Relaxed structures from a DFT study of InMe3 adsorbed on fluorinated α-Al2O3(0001), with 5.1 terminal F and 5.1 bridging F per nm²

They can include metastable forms and reference structures, such as a clean host or a free molecule. Learned potentials proposed many of the starting structures, and made any amorphous part.

A slab (Al56C3F28H9InO70), relaxed in r2SCAN+rVV10 with the first 42 atoms held:
167
Lattice="12.5758 0 0 -6.2879 10.891 0 0 0 32" pbc="T T F"
F 8.126 1.446 5.001
F 3.639 3.002 5.001
F -0.848 4.56 5
F 7.23 6.113 5.001
F 2.74 7.672 5
F -1.755 9.225 5
F 6.331 10.783 5
Al 0.031 0.167 6.603
Al 8.114 1.724 6.604
Al 3.624 3.28 6.603
Al -0.867 4.836 6.604
Al 7.217 6.391 6.604
Al 2.726 7.947 6.604
Al -1.766 9.503 6.603
F 8.436 0.029 7.319
F 3.944 1.585 7.319
F -0.547 3.14 7.318
F 7.538 4.697 7.318
F 3.046 6.253 7.318
F -1.444 7.808 7.318
F 6.639 9.364 7.318
O 11.106 0.622 7.385
O 1.325 1.072 7.357
O 6.614 2.178 7.385
O 9.409 2.628 7.357
O 2.123 3.734 7.385
O 4.918 4.184 7.357
O -2.368 5.29 7.385
O 0.427 5.74 7.357
O 5.716 6.846 7.385
O -4.065 7.295 7.357
O 1.225 8.402 7.385
O 4.02 8.852 7.357
O -3.267 9.957 7.385
O -0.472 10.407 7.357
Al 5.508 1.033 8.221
Al 1.017 2.589 8.221
Al 9.102 4.145 8.221
Al 4.61 5.701 8.221
Al 0.118 7.257 8.221
Al -4.372 8.813 8.221
Al 3.712 10.369 8.221
Al 2.664 0.471 8.54
Al 10.747 2.028 8.543
Al 6.259 3.583 8.543
Al 1.76 5.135 8.546
Al -2.727 6.691 8.543
Al 5.357 8.249 8.539
Al 0.867 9.805 8.542
O 4.29 0.111 9.469
O 6.813 0.527 9.488
O 9.612 0.897 9.465
O -0.2 1.665 9.471
O 2.323 2.081 9.49
O 5.121 2.457 9.467
O 7.883 3.219 9.467
O 10.409 3.634 9.489
O 0.624 4.01 9.475
O 3.391 4.776 9.471
O 5.914 5.196 9.486
O 8.713 5.567 9.464
O -1.101 6.333 9.471
O 1.422 6.746 9.488
O 4.219 7.122 9.466
O 6.979 7.897 9.456
O -3.065 8.312 9.48
O -0.27 8.678 9.468
O 2.492 9.443 9.466
O 5.016 9.859 9.489
O -4.763 10.24 9.468
Al 0.011 0.012 10.295
Al 8.104 1.567 10.297
Al 3.611 3.122 10.294
Al -0.891 4.676 10.315
Al 7.205 6.241 10.289
Al 2.707 7.784 10.289
Al -1.779 9.342 10.288
Al 5.386 1.034 10.816
Al 0.878 2.588 10.825
Al 8.968 4.138 10.834
Al 4.483 5.692 10.822
Al -0.027 7.245 10.826
Al -4.504 8.819 10.805
Al 3.579 10.366 10.817
O 8.351 0.134 11.639
O 11.161 0.51 11.622
O 3.876 1.7 11.649
O 6.664 2.07 11.636
O 2.17 3.623 11.633
O 7.452 4.81 11.633
O -2.315 5.172 11.625
O 5.76 6.738 11.629
O 8.278 7.186 11.611
O 1.266 8.287 11.629
O 3.793 8.705 11.646
O -3.224 9.859 11.631
O -0.693 10.262 11.647
O 1.109 0.925 11.661
O 9.187 2.477 11.651
O -0.629 3.243 11.672
O 4.701 4.04 11.662
O 0.199 5.595 11.659
O 2.967 6.357 11.654
O -1.537 7.914 11.659
O 6.569 9.477 11.658
Al 2.745 0.583 12.559
Al 10.806 2.117 12.6
Al 6.365 3.685 12.604
Al 1.816 5.233 12.572
Al -2.702 6.772 12.604
Al 5.419 8.345 12.558
Al 0.939 9.904 12.568
Al 7.97 1.562 12.895
Al 3.487 3.123 12.886
Al -1.071 4.652 12.927
Al 7.095 6.221 12.881
Al 2.576 7.781 12.882
Al -1.905 9.346 12.872
Al 6.166 10.888 12.887
O 6.862 0.408 13.732
F 9.559 0.941 13.742
O 2.375 1.974 13.731
O 5.97 5.093 13.737
F 8.656 5.843 13.663
O 1.478 6.64 13.74
O -3.002 8.234 13.748
O 5.062 9.742 13.723
O -0.415 1.499 13.774
F 5.034 2.566 13.833
O 7.671 3.063 13.785
O 10.445 3.494 13.781
F 0.543 4.12 13.824
O 3.16 4.629 13.769
O -1.322 6.19 13.772
F 4.133 7.231 13.818
O 6.735 7.739 13.759
F -0.349 8.792 13.816
O 2.265 9.292 13.758
O -2.219 10.861 13.755
F -4.863 10.321 13.9
Al -4.53 8.627 14.447
Al 5.367 0.875 14.501
Al 0.869 2.43 14.498
Al 4.462 5.542 14.482
Al -0.027 7.1 14.485
Al 3.564 10.187 14.52
Al 9.02 3.529 14.902
F 9.17 2.196 15.905
H 7.765 5.413 16.016
H -3.016 5.788 15.967
F 5.311 1.067 16.125
F 0.877 2.657 16.119
F 4.498 5.766 16.106
F -0.08 7.32 16.109
F -4.502 8.581 16.131
C 8.783 5.054 16.198
F 3.634 10.186 16.15
H 8.9 4.593 17.184
H -1.875 8.373 17.648
H 5.741 7.406 17.665
In 8.384 7.053 17.897
H 6.041 5.771 18.266
H -1.539 6.75 18.259
C 6.332 6.815 18.362
C -2.201 7.608 18.351
H 6.15 7.16 19.378
H -2.155 8.004 19.365

A slab (Al56C3F28H9InO70), relaxed in r2SCAN+rVV10 with the first 42 atoms held:
167
Lattice="12.5758 0 0 -6.2879 10.891 0 0 0 32" pbc="T T F"
F 8.126 1.446 5.001
F 3.639 3.002 5.001
F -0.848 4.56 5
F 7.23 6.113 5.001
F 2.74 7.672 5
F -1.755 9.225 5
F 6.331 10.783 5
Al 0.031 0.167 6.603
Al 8.114 1.724 6.604
Al 3.624 3.28 6.603
Al -0.867 4.836 6.604
Al 7.217 6.391 6.604
Al 2.726 7.947 6.604
Al -1.766 9.503 6.603
F 8.436 0.029 7.319
F 3.944 1.585 7.319
F -0.547 3.14 7.318
F 7.538 4.697 7.318
F 3.046 6.253 7.318
F -1.444 7.808 7.318
F 6.639 9.364 7.318
O 11.106 0.622 7.385
O 1.325 1.072 7.357
O 6.614 2.178 7.385
O 9.409 2.628 7.357
O 2.123 3.734 7.385
O 4.918 4.184 7.357
O -2.368 5.29 7.385
O 0.427 5.74 7.357
O 5.716 6.846 7.385
O -4.065 7.295 7.357
O 1.225 8.402 7.385
O 4.02 8.852 7.357
O -3.267 9.957 7.385
O -0.472 10.407 7.357
Al 5.508 1.033 8.221
Al 1.017 2.589 8.221
Al 9.102 4.145 8.221
Al 4.61 5.701 8.221
Al 0.118 7.257 8.221
Al -4.372 8.813 8.221
Al 3.712 10.369 8.221
Al 2.662 0.469 8.538
Al 10.748 2.026 8.541
Al 6.257 3.583 8.54
Al 1.763 5.14 8.544
Al -2.724 6.695 8.543
Al 5.354 8.247 8.546
Al 0.867 9.803 8.543
O 4.284 0.118 9.456
O 6.816 0.533 9.48
O 9.611 0.899 9.468
O -0.203 1.663 9.466
O 2.322 2.08 9.489
O 5.118 2.461 9.468
O 7.883 3.222 9.468
O 10.406 3.639 9.488
O 0.629 4.009 9.465
O 3.393 4.777 9.471
O 5.916 5.192 9.49
O 8.714 5.568 9.467
O -1.1 6.331 9.468
O 1.425 6.746 9.489
O 4.217 7.122 9.475
O 6.984 7.887 9.47
O -3.068 8.307 9.486
O -0.269 8.679 9.464
O 2.492 9.445 9.471
O 5.016 9.857 9.487
O -4.763 10.234 9.465
Al 0.013 0.005 10.288
Al 8.102 1.563 10.288
Al 3.604 3.124 10.295
Al -0.879 4.679 10.297
Al 7.204 6.234 10.293
Al 2.702 7.788 10.316
Al -1.777 9.352 10.29
Al 5.377 1.04 10.805
Al 0.885 2.587 10.817
Al 8.979 4.146 10.816
Al 4.471 5.699 10.825
Al -0.015 7.25 10.835
Al -4.498 8.803 10.821
Al 3.566 10.357 10.826
O 11.147 0.508 11.629
O 1.099 0.926 11.645
O 6.657 2.08 11.631
O 9.188 2.483 11.647
O -0.631 3.246 11.639
O 2.179 3.622 11.622
O 7.469 4.812 11.648
O -2.318 5.182 11.635
O 5.763 6.734 11.632
O -1.53 7.922 11.634
O 1.278 8.284 11.626
O -3.222 9.85 11.628
O -0.705 10.298 11.611
O 8.344 0.135 11.66
O 3.874 1.698 11.658
O 4.702 4.037 11.661
O 0.205 5.589 11.651
O 2.964 6.355 11.672
O 8.295 7.152 11.661
O 3.793 8.707 11.659
O 6.561 9.47 11.652
Al 2.725 0.565 12.558
Al 10.82 2.125 12.567
Al 6.338 3.695 12.559
Al 1.823 5.229 12.601
Al -2.618 6.797 12.604
Al 5.41 8.345 12.569
Al 0.891 9.885 12.605
Al 12.459 0.003 12.88
Al 7.975 1.567 12.873
Al 3.472 3.109 12.887
Al -1.013 4.675 12.895
Al 7.08 6.235 12.885
Al 2.522 7.764 12.928
Al -1.887 9.333 12.881
O 6.879 0.455 13.749
O 2.367 1.963 13.722
O 10.456 3.52 13.732
F 0.577 4.053 13.742
O 5.968 5.086 13.73
O -3.013 8.205 13.737
F -0.327 8.956 13.665
O 5.074 9.751 13.737
F 9.533 1.013 13.815
O -0.43 1.512 13.758
O 7.662 3.082 13.756
O 3.179 4.611 13.774
F 8.627 5.679 13.831
O -1.312 6.175 13.786
O 1.461 6.607 13.782
F 4.136 7.232 13.824
O 6.752 7.74 13.767
O 2.272 9.303 13.774
F -4.849 10.343 13.817
O -2.247 10.851 13.759
F 5.018 2.541 13.901
Al 5.351 0.848 14.45
Al 0.87 2.407 14.519
Al 8.96 3.988 14.501
Al 4.462 5.542 14.498
Al -4.523 8.653 14.479
Al 3.57 10.213 14.479
Al 0.036 6.643 14.904
F 0.19 5.309 15.906
H -1.232 8.519 16.016
H 0.56 8.906 15.978
F 5.371 0.799 16.133
F 8.905 4.19 16.124
F 4.472 5.767 16.119
F -4.495 8.874 16.103
F 3.536 10.434 16.105
F 0.939 2.407 16.15
C -0.212 8.165 16.203
H -0.098 7.704 17.189
H 1.986 10.602 17.595
H -3.305 10.513 17.681
In -0.659 10.163 17.908
H -3 8.859 18.222
C -2.711 9.899 18.355
C 1.303 10.76 18.425
H 7.571 0.928 18.684
H 1.643 10.187 19.286
H -2.893 10.207 19.384

A slab (Al56C3F28H9InO70), relaxed in r2SCAN+rVV10 with the first 42 atoms held:
167
Lattice="12.5758 0 0 -6.2879 10.891 0 0 0 32" pbc="T T F"
F 8.126 1.446 5.001
F 3.639 3.002 5.001
F -0.848 4.56 5
F 7.23 6.113 5.001
F 2.74 7.672 5
F -1.755 9.225 5
F 6.331 10.783 5
Al 0.031 0.167 6.603
Al 8.114 1.724 6.604
Al 3.624 3.28 6.603
Al -0.867 4.836 6.604
Al 7.217 6.391 6.604
Al 2.726 7.947 6.604
Al -1.766 9.503 6.603
F 8.436 0.029 7.319
F 3.944 1.585 7.319
F -0.547 3.14 7.318
F 7.538 4.697 7.318
F 3.046 6.253 7.318
F -1.444 7.808 7.318
F 6.639 9.364 7.318
O 11.106 0.622 7.385
O 1.325 1.072 7.357
O 6.614 2.178 7.385
O 9.409 2.628 7.357
O 2.123 3.734 7.385
O 4.918 4.184 7.357
O -2.368 5.29 7.385
O 0.427 5.74 7.357
O 5.716 6.846 7.385
O -4.065 7.295 7.357
O 1.225 8.402 7.385
O 4.02 8.852 7.357
O -3.267 9.957 7.385
O -0.472 10.407 7.357
Al 5.508 1.033 8.221
Al 1.017 2.589 8.221
Al 9.102 4.145 8.221
Al 4.61 5.701 8.221
Al 0.118 7.257 8.221
Al -4.372 8.813 8.221
Al 3.712 10.369 8.221
Al 2.666 0.472 8.539
Al 10.746 2.029 8.542
Al 6.258 3.584 8.545
Al 1.761 5.135 8.546
Al -2.728 6.692 8.545
Al 5.359 8.248 8.538
Al 0.865 9.804 8.542
O 4.291 0.112 9.468
O 6.815 0.526 9.491
O 9.611 0.898 9.467
O -0.203 1.665 9.469
O 2.323 2.082 9.489
O 5.121 2.456 9.47
O 7.883 3.217 9.47
O 10.408 3.632 9.491
O 0.624 4.01 9.474
O 3.391 4.775 9.471
O 5.914 5.196 9.486
O 8.713 5.565 9.464
O -1.101 6.333 9.471
O 1.423 6.745 9.485
O 4.22 7.123 9.466
O 6.979 7.898 9.453
O -3.063 8.313 9.477
O -0.271 8.679 9.47
O 2.492 9.443 9.468
O 5.014 9.862 9.488
O -4.76 10.241 9.463
Al 0.016 0.011 10.285
Al 8.103 1.567 10.293
Al 3.61 3.121 10.297
Al -0.892 4.679 10.317
Al 7.207 6.243 10.296
Al 2.707 7.782 10.284
Al -1.782 9.342 10.294
Al 5.378 1.034 10.819
Al 0.881 2.591 10.82
Al 8.968 4.144 10.836
Al 4.488 5.689 10.822
Al -0.032 7.245 10.828
Al -4.5 8.818 10.806
Al 3.582 10.363 10.813
O 11.15 0.512 11.633
O 6.662 2.068 11.64
O 2.17 3.622 11.634
O 7.451 4.805 11.634
O -2.309 5.171 11.625
O 2.968 6.354 11.649
O 5.765 6.733 11.628
O 8.279 7.186 11.602
O 1.269 8.285 11.624
O 6.561 9.481 11.635
O -3.217 9.862 11.624
O -0.693 10.266 11.649
O 8.36 0.13 11.655
O 1.103 0.935 11.651
O 3.868 1.695 11.658
O 9.187 2.473 11.659
O -0.624 3.246 11.672
O 4.701 4.036 11.661
O 0.202 5.593 11.657
O -1.538 7.916 11.662
O 3.797 8.706 11.652
Al 5.442 8.335 12.549
Al 2.73 0.571 12.579
Al 10.816 2.13 12.583
Al 6.361 3.692 12.607
Al 1.817 5.229 12.573
Al -2.706 6.78 12.621
Al 0.926 9.895 12.56
Al 12.473 0.001 12.869
Al 7.964 1.565 12.886
Al 3.485 3.122 12.888
Al -1.071 4.664 12.932
Al 7.105 6.225 12.899
Al 2.576 7.761 12.87
Al -1.917 9.342 12.883
F 8.671 5.827 13.629
O 6.876 0.402 13.737
O 2.37 1.98 13.744
O 5.966 5.093 13.738
O 1.476 6.634 13.736
O 6.754 7.753 13.749
O 5.088 9.739 13.72
F 9.536 0.937 13.826
O -0.429 1.492 13.775
F 5.033 2.563 13.838
O 7.673 3.054 13.798
O 10.444 3.491 13.781
F 0.541 4.114 13.832
O 3.166 4.63 13.768
O -1.31 6.198 13.777
F 4.136 7.236 13.812
O -3.015 8.238 13.753
F -0.343 8.798 13.802
O 2.253 9.267 13.761
F -4.834 10.35 13.793
O -2.212 10.865 13.765
Al 3.574 10.151 14.426
Al 5.375 0.876 14.494
Al 0.858 2.425 14.496
Al 4.465 5.545 14.499
Al -0.023 7.107 14.501
Al -4.529 8.64 14.512
Al 9.011 3.597 14.893
F 8.82 4.94 15.862
F 5.451 1.094 16.119
F 0.769 2.612 16.124
F 4.421 5.804 16.114
F 0.032 7.419 16.109
F -4.623 8.977 16.112
F 3.612 10.165 16.102
H 8.427 1.46 16.183
H 10.234 1.839 16.236
C 9.21 2.204 16.344
H 9.056 2.793 17.252
H 1.159 9.683 17.829
In 9.574 0.372 18.112
H 6.885 0.452 18.107
H 5.896 10.731 18.057
H -0.604 1.596 18.195
C 1.303 10.581 18.432
C 11.631 0.631 18.566
H 1.132 10.337 19.479
H 11.813 0.561 19.637

A slab (Al56C3F28H9InO70), relaxed in r2SCAN+rVV10 with the first 42 atoms held:
167
Lattice="12.5758 0 0 -6.2879 10.891 0 0 0 32" pbc="T T F"
F 8.126 1.446 5.001
F 3.639 3.002 5.001
F -0.848 4.56 5
F 7.23 6.113 5.001
F 2.74 7.672 5
F -1.755 9.225 5
F 6.331 10.783 5
Al 0.031 0.167 6.603
Al 8.114 1.724 6.604
Al 3.624 3.28 6.603
Al -0.867 4.836 6.604
Al 7.217 6.391 6.604
Al 2.726 7.947 6.604
Al -1.766 9.503 6.603
F 8.436 0.029 7.319
F 3.944 1.585 7.319
F -0.547 3.14 7.318
F 7.538 4.697 7.318
F 3.046 6.253 7.318
F -1.444 7.808 7.318
F 6.639 9.364 7.318
O 11.106 0.622 7.385
O 1.325 1.072 7.357
O 6.614 2.178 7.385
O 9.409 2.628 7.357
O 2.123 3.734 7.385
O 4.918 4.184 7.357
O -2.368 5.29 7.385
O 0.427 5.74 7.357
O 5.716 6.846 7.385
O -4.065 7.295 7.357
O 1.225 8.402 7.385
O 4.02 8.852 7.357
O -3.267 9.957 7.385
O -0.472 10.407 7.357
Al 5.508 1.033 8.221
Al 1.017 2.589 8.221
Al 9.102 4.145 8.221
Al 4.61 5.701 8.221
Al 0.118 7.257 8.221
Al -4.372 8.813 8.221
Al 3.712 10.369 8.221
Al 2.665 0.471 8.539
Al 10.747 2.029 8.542
Al 6.258 3.584 8.543
Al 1.76 5.136 8.546
Al -2.728 6.691 8.545
Al 5.359 8.248 8.539
Al 0.865 9.804 8.542
O 4.291 0.111 9.467
O 6.814 0.526 9.488
O 9.612 0.897 9.466
O -0.202 1.666 9.469
O 2.323 2.083 9.488
O 5.121 2.456 9.467
O 7.883 3.219 9.467
O 10.408 3.634 9.491
O 0.623 4.01 9.474
O 3.391 4.777 9.47
O 5.914 5.196 9.486
O 8.714 5.566 9.465
O -1.102 6.333 9.472
O 1.422 6.747 9.488
O 4.22 7.124 9.468
O 6.98 7.896 9.456
O -3.064 8.311 9.479
O -0.27 8.678 9.471
O 2.492 9.442 9.469
O 5.015 9.86 9.488
O -4.761 10.24 9.464
Al 0.015 0.011 10.287
Al 8.103 1.567 10.291
Al 3.611 3.122 10.293
Al -0.891 4.679 10.318
Al 7.206 6.24 10.297
Al 2.707 7.783 10.289
Al -1.782 9.342 10.294
Al 5.379 1.033 10.816
Al 0.88 2.591 10.82
Al 8.967 4.142 10.835
Al 4.486 5.692 10.822
Al -0.029 7.246 10.83
Al -4.5 8.815 10.808
Al 3.581 10.364 10.813
O 8.354 0.129 11.646
O 11.158 0.509 11.628
O 3.87 1.698 11.649
O 6.661 2.069 11.634
O 9.186 2.476 11.649
O 2.169 3.625 11.632
O 7.453 4.808 11.637
O -2.314 5.169 11.633
O 5.764 6.735 11.63
O 8.281 7.181 11.612
O 1.27 8.288 11.633
O 6.564 9.479 11.642
O -3.217 9.858 11.623
O -0.692 10.265 11.648
O 1.106 0.933 11.65
O -0.627 3.244 11.673
O 4.7 4.04 11.658
O 0.201 5.595 11.659
O 2.968 6.358 11.653
O -1.537 7.913 11.665
O 3.797 8.709 11.657
Al 2.736 0.573 12.57
Al 10.812 2.12 12.587
Al 6.359 3.691 12.604
Al 1.816 5.233 12.573
Al -2.704 6.776 12.622
Al 5.439 8.338 12.557
Al 0.928 9.9 12.565
Al 12.476 0 12.874
Al 7.964 1.568 12.88
Al 3.486 3.126 12.881
Al -1.073 4.653 12.934
Al 7.103 6.226 12.898
Al 2.58 7.771 12.88
Al -1.915 9.34 12.881
O 6.875 0.407 13.739
F 9.559 0.947 13.746
O 2.379 1.979 13.732
O 5.967 5.095 13.738
F 8.663 5.822 13.668
O 1.478 6.64 13.74
O 5.086 9.743 13.732
O -0.416 1.494 13.776
F 5.039 2.571 13.818
O 7.67 3.058 13.786
O 10.444 3.478 13.788
F 0.543 4.119 13.823
O 3.164 4.632 13.767
O -1.314 6.19 13.779
F 4.137 7.236 13.817
O 6.755 7.753 13.754
O -3.012 8.233 13.753
F -0.341 8.797 13.806
O 2.266 9.281 13.776
F -4.832 10.348 13.804
O -2.211 10.863 13.755
Al 3.577 10.194 14.437
Al 5.369 0.885 14.485
Al 0.873 2.43 14.488
Al 4.465 5.543 14.497
Al -0.026 7.104 14.499
Al -4.527 8.646 14.507
Al 9.002 3.609 14.883
F 9.096 2.149 15.888
F 5.36 1.138 16.103
F 0.852 2.663 16.11
H -2.994 5.792 16.125
F 4.454 5.794 16.115
F -0.014 7.389 16.112
F -4.593 8.927 16.119
F 3.613 10.393 16.102
H 7.862 5.459 16.243
C 8.851 4.988 16.25
H 8.992 4.587 17.259
H 0.987 10.341 17.459
In 9.397 1.036 17.773
H -0.505 1.072 17.779
H -1.106 2.732 17.834
H 6.725 1.014 18.078
C 7.482 0.241 18.179
C 11.336 1.731 18.239
H 1.171 10.717 19.186
H 11.49 1.747 19.317

A slab (Al56C3F28H9InO70), relaxed in r2SCAN+rVV10 with the first 42 atoms held:
167
Lattice="12.5758 0 0 -6.2879 10.891 0 0 0 32" pbc="T T F"
F 8.126 1.446 5.001
F 3.639 3.002 5.001
F -0.848 4.56 5
F 7.23 6.113 5.001
F 2.74 7.672 5
F -1.755 9.225 5
F 6.331 10.783 5
Al 0.031 0.167 6.603
Al 8.114 1.724 6.604
Al 3.624 3.28 6.603
Al -0.867 4.836 6.604
Al 7.217 6.391 6.604
Al 2.726 7.947 6.604
Al -1.766 9.503 6.603
F 8.436 0.029 7.319
F 3.944 1.585 7.319
F -0.547 3.14 7.318
F 7.538 4.697 7.318
F 3.046 6.253 7.318
F -1.444 7.808 7.318
F 6.639 9.364 7.318
O 11.106 0.622 7.385
O 1.325 1.072 7.357
O 6.614 2.178 7.385
O 9.409 2.628 7.357
O 2.123 3.734 7.385
O 4.918 4.184 7.357
O -2.368 5.29 7.385
O 0.427 5.74 7.357
O 5.716 6.846 7.385
O -4.065 7.295 7.357
O 1.225 8.402 7.385
O 4.02 8.852 7.357
O -3.267 9.957 7.385
O -0.472 10.407 7.357
Al 5.508 1.033 8.221
Al 1.017 2.589 8.221
Al 9.102 4.145 8.221
Al 4.61 5.701 8.221
Al 0.118 7.257 8.221
Al -4.372 8.813 8.221
Al 3.712 10.369 8.221
Al 2.662 0.471 8.542
Al 10.749 2.027 8.542
Al 6.254 3.581 8.544
Al 1.764 5.137 8.543
Al -2.727 6.693 8.54
Al 5.356 8.249 8.543
Al 0.868 9.805 8.541
O 4.29 0.11 9.47
O 6.814 0.527 9.488
O 9.613 0.901 9.467
O -0.2 1.663 9.466
O 2.324 2.077 9.487
O 5.117 2.455 9.472
O 7.881 3.222 9.47
O 10.405 3.641 9.485
O 0.629 4.011 9.463
O 3.392 4.778 9.468
O 5.915 5.192 9.489
O 8.711 5.568 9.468
O -1.105 6.338 9.46
O 1.426 6.753 9.481
O 4.221 7.122 9.469
O 6.984 7.887 9.47
O -3.069 8.305 9.489
O -0.271 8.682 9.466
O 2.494 9.446 9.468
O 5.018 9.861 9.489
O -4.761 10.234 9.467
Al 0.018 0.011 10.294
Al 8.102 1.566 10.294
Al 3.602 3.122 10.301
Al -0.881 4.682 10.294
Al 7.199 6.23 10.294
Al 2.709 7.786 10.295
Al -1.782 9.347 10.294
Al 5.376 1.032 10.821
Al 0.882 2.588 10.828
Al 8.975 4.141 10.82
Al 4.467 5.695 10.827
Al -0.013 7.257 10.812
Al -4.503 8.809 10.819
Al 3.583 10.365 10.821
O 8.36 0.142 11.646
O 11.156 0.517 11.63
O 6.662 2.069 11.634
O -0.637 3.249 11.631
O 2.182 3.619 11.617
O -2.323 5.183 11.633
O 0.196 5.616 11.62
O 5.761 6.734 11.634
O -1.523 7.923 11.65
O 1.271 8.297 11.624
O 3.799 8.703 11.646
O 6.562 9.473 11.648
O -3.218 9.849 11.63
O 1.103 0.929 11.657
O 3.868 1.691 11.664
O 9.189 2.488 11.652
O 4.698 4.039 11.657
O 7.462 4.806 11.657
O 2.958 6.355 11.663
O 8.288 7.151 11.655
O -0.691 10.266 11.655
Al 2.727 0.569 12.582
Al 10.827 2.131 12.587
Al 6.321 3.68 12.575
Al 1.794 5.217 12.609
Al -2.653 6.79 12.571
Al 5.424 8.351 12.572
Al 0.943 9.905 12.573
Al 12.45 0.006 12.888
Al 7.982 1.561 12.886
Al 3.456 3.117 12.897
Al -0.988 4.67 12.889
Al 7.071 6.227 12.889
Al 2.576 7.782 12.884
Al -1.911 9.336 12.886
O 6.869 0.42 13.735
O 10.463 3.536 13.735
F 0.582 4.2 13.662
O 5.968 5.086 13.743
O 1.473 6.66 13.743
O -3.021 8.195 13.734
O 5.063 9.748 13.726
F 9.536 1.02 13.803
O -0.42 1.521 13.779
O 2.378 1.968 13.761
F 5.039 2.563 13.826
O 7.658 3.073 13.767
O 3.175 4.631 13.769
F 8.626 5.673 13.836
O -1.328 6.19 13.761
F 4.142 7.233 13.826
O 6.76 7.739 13.767
F -0.355 8.788 13.822
O 2.275 9.303 13.752
F -4.834 10.33 13.79
O -2.221 10.845 13.77
Al 5.363 0.871 14.488
Al 8.96 3.98 14.498
Al 4.461 5.542 14.499
Al -0.033 7.09 14.508
Al -4.522 8.652 14.505
Al 3.568 10.188 14.562
Al 0.918 2.159 14.731
F 0.761 3.392 15.93
F 1.093 0.988 16.015
F 5.359 1.085 16.114
F 8.98 4.142 16.128
F 4.429 5.741 16.127
F -0.043 7.325 16.128
F -4.535 8.859 16.127
C 3.597 10.422 16.466
H 9.097 0.195 16.83
H 4.558 10.836 16.779
H 3.476 9.466 16.983
H 3.753 1.924 17.478
H 3.381 3.664 17.553
H 11.051 2.405 17.709
In 1.133 2.29 17.888
C 3.201 2.693 18.017
C -0.874 2.092 18.526
H 11.485 1.058 18.789
H 3.536 2.722 19.051
H -1.055 2.728 19.391
